Simulation summary

Formula, Space group, Method, Remark, Formation enthalpy [eV atom⁻¹]
VNbS2Se2, "P-3m1, trigonal", rMS-RPBEl, doubtful: it includes the strain energy of another functional's geometry, -0.76